With r²SCAN-D4//ωB97X-D3(BJ), we obtain for the gas-phase dissociative electron attachment e⁻ + Ru(allyl)2(cod) → Ru(allyl)(cod) + allyl⁻ (cod: 1,5-cyclooctadiene) (remark: not checked against measurements) a thermodynamic threshold energy at 0 K of 1.85 eV. Calculations on the gas-phase dissociative electron attachment e⁻ + Mo(CO)5(PMe3) → Mo(CO)4(PMe3)⁻ + CO with ωB97M-V//ωB97X-D3(BJ) (remark: not checked against measurements) yield a thermodynamic threshold energy at 0 K of 0.37 eV. Calculations on the gas-phase dissociative electron attachment e⁻ + nPr → CH3CH2CH⁻ + H (parent molecule: propyl radical) with PBE0-D3(BJ)//ωB97X-D3(BJ) (remark: not checked against measurements) yield a thermodynamic threshold energy at 0 K of 4.10 eV. With PBE0-D3(BJ)//ωB97X-D3(BJ), we obtain for dissociative electron ionisation of an isolated GeCl4(NH3) molecule into GeCl3(NH3)⁺, atomic chlorine and 2 outgoing electrons (remark: not checked against measurements) a thermodynamic threshold energy at 0 K of 9.82 eV. Calculations on the gas-phase dissociative ionization e⁻ + TiCp2Cl → TiCpCl + Cp⁺ + 2 e⁻ with r²SCAN-D4//ωB97X-D3(BJ) (remark: not checked against measurements) yield a thermodynamic threshold energy at 0 K of 11.81 eV. With ωB97M-V//ωB97X-D3(BJ), we obtain for the gas-phase dissociative electron attachment e⁻ + CoO2 → CoO⁻ + O (remark: not checked against measurements; a ground state's spin is unsure; spin-contaminated) a thermodynamic threshold energy at 0 K of 1.81 eV. Calculations on the gas-phase dissociative electron attachment e⁻ + ZnMe(iPr) → ZnMe⁻ + iPr with CCSD(T)//ωB97X-D3(BJ) (remark: not checked against measurements) yield a thermodynamic threshold energy at 0 K of 1.99 eV. Calculations on the gas-phase dissociative electron attachment e⁻ + YF2 → YF + F⁻ with r²SCAN-D4//ωB97X-D3(BJ) (remark: not checked against measurements) yield a thermodynamic threshold energy at 0 K of 3.45 eV. Calculations on the gas-phase dissociative ionization e⁻ + GeEtCl2 → GeEtCl⁺ + Cl + 2 e⁻ with CCSD(T)//ωB97X-D3(BJ) (remark: not checked against measurements) yield a thermodynamic threshold energy at 0 K of 11.19 eV. Calculations on the gas-phase ion-pair formation e⁻ + ZrMeCl3 → ZrMeCl2⁺ + Cl⁻ + e⁻ with ωB97M-V//ωB97X-D3(BJ) (remark: not checked against measurements) yield a thermodynamic threshold energy at 0 K of 8.83 eV. Calculations on the gas-phase dissociative ionization e⁻ + In(O)H → InO⁺ (as loosely held pieces) + H + 2 e⁻ with r²SCAN-D4//ωB97X-D3(BJ) (remark: not checked against measurements) yield a thermodynamic threshold energy at 0 K of 11.66 eV. Calculations on the gas-phase dissociative electron attachment e⁻ + GeMe3(OH) → GeMe3 + OH⁻ with CCSD(T)//ωB97X-D3(BJ) (remark: not checked against measurements) yield a thermodynamic threshold energy at 0 K of 2.86 eV. With B2GP-PLYP-D3(BJ)//ωB97X-D3(BJ), we obtain for the gas-phase dissociative electron attachment e⁻ + iPrNH2 → iPr + NH2⁻ (parent molecule: isopropylamine) (remark: not checked against measurements) a thermodynamic threshold energy at 0 K of 2.85 eV. With PBE0-D3(BJ)//ωB97X-D3(BJ), we obtain for the gas-phase ion-pair formation e⁻ + TaHF3 → TaF3⁺ + H⁻ + e⁻ (remark: not checked against measurements) a thermodynamic threshold energy at 0 K of 10.14 eV. With B2GP-PLYP-D3(BJ)//ωB97X-D3(BJ), we obtain for the gas-phase dissociative ionization e⁻ + GaH(OH) → Ga(OH) + H⁺ + 2 e⁻ (remark: not checked against measurements) a thermodynamic threshold energy at 0 K of 14.56 eV. With B2GP-PLYP-D3(BJ)//ωB97X-D3(BJ), we obtain for dissociative electron ionisation of an isolated CH2ClBr molecule into CH2Cl⁺, atomic bromine and 2 outgoing electrons (remark: this method's mean absolute error is over its lab check's limit) a thermodynamic threshold energy at 0 K of 11.35 eV. With r²SCAN-D4//ωB97X-D3(BJ), we obtain for gas-phase InH2⁺ production via e⁻ + InH2(OH) → InH2⁺ + OH + 2e⁻ (remark: not checked against measurements) a thermodynamic threshold energy at 0 K of 10.61 eV. With r²SCAN-D4//ωB97X-D3(BJ), we obtain for the ion-pair process e⁻ + Fe(CO)3(PH3) → [Fe(CO)3]⁻ + [PH3]⁺ + e⁻ (gas phase) (remark: not checked against measurements; a ground state's spin is unsure) a thermodynamic threshold energy at 0 K of 9.08 eV. Calculations on the gas-phase dissociative electron attachment e⁻ + Si(iBu)F2 → SiF2⁻ + iBu with PBE0-D3(BJ)//ωB97X-D3(BJ) (remark: not checked against measurements) yield a thermodynamic threshold energy at 0 K of 1.34 eV. Calculations on the gas-phase dissociative ionization e⁻ + AcOEt → OEt⁺ (rearranged) + CH3CO + 2 e⁻ (parent molecule: ethyl acetate) with CCSD(T)//ωB97X-D3(BJ) yield a thermodynamic threshold energy at 0 K of 10.56 eV. Calculations on the gas-phase dissociative ionization e⁻ + Ni(dmap) → Ni⁺ + dmap + 2 e⁻ (dmap: 1-dimethylamino-2-propoxo) with r²SCAN-D4//ωB97X-D3(BJ) (remark: not checked against measurements; the double hybrid and the other functionals disagree) yield a thermodynamic threshold energy at 0 K of 11.83 eV. With PBE0-D3(BJ)//ωB97X-D3(BJ), we obtain for the Ta⁺ + S⁻ ion-pair channel in gas-phase electron–TaS collisions (remark: not checked against measurements; a ground state's spin is unsure; an atom's spin-orbit lowering may be too small) a thermodynamic threshold energy at 0 K of 10.76 eV. With PBE0-D3(BJ)//ωB97X-D3(BJ), we obtain for the gas-phase reaction e + SeH(SiH3) → Se(SiH3) + H⁺ + 2e (remark: not checked against measurements) a thermodynamic threshold energy at 0 K of 16.82 eV. Calculations on dissociative electron attachment to gas-phase SiH2FI yielding H⁻ and SiHFI with PBE0-D3(BJ)//ωB97X-D3(BJ) (remark: not checked against measurements) yield a thermodynamic threshold energy at 0 K of 3.08 eV. With CCSD(T)//ωB97X-D3(BJ), we obtain for dissociative electron attachment to gas-phase TiClBr yielding Br⁻ and TiCl (remark: not checked against measurements) a thermodynamic threshold energy at 0 K of 1.23 eV. With ωB97M-V//ωB97X-D3(BJ), we obtain for the gas-phase DEA channel PH(CF3) + e⁻ → PH + CF3⁻ (remark: not checked against measurements) a thermodynamic threshold energy at 0 K of 1.11 eV. Calculations on the gas-phase dissociative electron attachment e⁻ + SnCl2(NMe2)2 → SnCl(NMe2)2⁻ + Cl with B2GP-PLYP-D3(BJ)//ωB97X-D3(BJ) (remark: not checked against measurements) yield a thermodynamic threshold energy at 0 K of 0.92 eV. Calculations on the gas-phase dissociative electron attachment e⁻ + ZnCpCl → ZnCp⁻ + Cl with r²SCAN-D4//ωB97X-D3(BJ) (remark: not checked against measurements) yield a thermodynamic threshold energy at 0 K of 2.60 eV. With B2GP-PLYP-D3(BJ)//ωB97X-D3(BJ), we obtain for the gas-phase DEA channel Mg(OH)2 + e⁻ → Mg(OH) + OH⁻ (remark: not checked against measurements) a thermodynamic threshold energy at 0 K of 2.89 eV. Calculations on the gas-phase dissociative ionization e⁻ + ZnMe(CH2SiMe3) → ZnMe⁺ + CH2SiMe3 + 2 e⁻ with ωB97M-V//ωB97X-D3(BJ) (remark: not checked against measurements) yield a thermodynamic threshold energy at 0 K of 10.46 eV. Calculations on the gas-phase reaction e + ZrCl4(OH2) → ZrCl3(OH2) + Cl⁺ + 2e with r²SCAN-D4//ωB97X-D3(BJ) (remark: not checked against measurements) yield a thermodynamic threshold energy at 0 K of 17.84 eV. Calculations on the gas-phase ion-pair formation e⁻ + B(vinyl)Cl2 → BCl2⁺ + C2H3⁻ + e⁻ with r²SCAN-D4//ωB97X-D3(BJ) (remark: not checked against measurements) yield a thermodynamic threshold energy at 0 K of 11.64 eV.